Formula, Symmetry, System, Functional, Remark, Result
Co2WNb, R3m, -, DFT-r2SCAN, -, volume 13.5 Å³/atom
Mn2Ni3Si3, Pm, -, DFT-r2SCAN, -, largest atomic moment 3.23 μB; magnetisation 0.00 T; size of the spin polarisation at Fermi level 0.00 %; lead of parallel spins over the best other order -8 meV per magnetic atom
BiIn5Ca2, Pbam, -, the RPA on formation and cohesion (on r2SCAN's orbitals), -, cohesive energy by the RPA 2.59 eV per atom
SnRu2Se4, Pca21, -, r2SCAN+rVV10, -, formation energy -0.41 eV/atom
Th2BeSi, R3m, -, DFT-r2SCAN, the magnetic order is undecided, largest atomic moment 0.09 μB; magnetisation 0.01 T; size of the spin polarisation at Fermi level 2 %
SnAuCs2, I-42m, -, DFT-HSE06, -, calculated least direct gap 1.04 eV; calculated band gap with spin-orbit coupling 0.99 eV
MnRe2B2, P-3m1, -, DFT-r2SCAN, -, net magnetic moment 0.00 μB/atom
Pd3Ni2, I4/mmm, "u: 7.0, double counting: fixed, kelvin: 600", "PBEsol+DMFT at 600 K with U = 7 eV and a fixed double counting, paramagnetic", -, "paramagnet's gap by DMFT 0.0 eV; mass enhancement by DMFT 2.10; electronic heat capacity coefficient γ by DMFT, per formula unit 70.4 mJ/(mol K²); paramagnet's largest lasting local moment along one axis by DMFT 0.60 μB; largest instantaneous local moment along one axis by DMFT 1.08 μB"
AgZnAlO3, P4/nmm, -, DFT-r2SCAN, -, density 5.94 g/cm³; energy above competing phases 311 meV/atom; cohesive energy 4.43 eV/atom; states at Fermi level 0.14 per eV per atom
MnCoF6, P2/c, -, r2SCAN+U, -, bulk modulus 30 GPa
Co6Ag3C, Fmmm, "double counting: fixed, bands: r2scan, kelvin: 600", "r2SCAN+DMFT at 600 K with a fixed double counting, paramagnetic", -, paramagnet's gap by DMFT 0.0 eV; paramagnet's largest lasting local moment along one axis by DMFT 1.11 μB; largest instantaneous local moment along one axis by DMFT 1.67 μB
Ag6TiLa, R3m, -, DFT-r2SCAN, -, volume 20.2 Å³/atom